Calculations on BaPdZn6 (P4/mmm, #123) with r2SCAN yield a minimum palladium–zinc bond distance d_min of 2.58 angstrom, a closest Zn–Zn contact distance of 2.60 angstrom and a minimum barium–zinc bond distance d_min of 3.43 angstrom.